Calculated properties

compound	symmetry	theory	enthalpy of formation [eV atom⁻¹]	experiment
vanadium(V) oxide	I-4	r²SCAN+rVV10	-2.45	V2O5 (Pmmn): formation enthalpy = -373 kcal/mol, or -2.31 eV/atom (298 K)